Computed values

- CaZn6Ga6 intermetallic (Immm, no. 71): r²SCAN 44 component of the elastic stiffness tensor in Voigt notation 24.4 GPa, 55 component of the elastic stiffness tensor in Voigt notation 13.2 GPa, 66 component of the elastic stiffness tensor in Voigt notation 13.2 GPa